amorphous SiO<sub>2</sub> with surface densities of 2.1 OSi(CH3)3 per nm² and 2.1 OH per nm², one impact of a neutral 50 eV Ar atom, normal incidence, impact parameter 1.65 Å to H (1.5 Å above the top) and 0.92 Å to O (1.2 Å below the top), slab at 0 K by r2SCAN molecular dynamics (remark: not checked against measurements; the total energy wasn't well conserved; the slab is thin for this impact; one trajectory, not a mean; a learned potential made the glass) => kinetic energy of the transmitted Ar 3.07 eV, share of its energy that the transmitted Ar keeps 6.1 %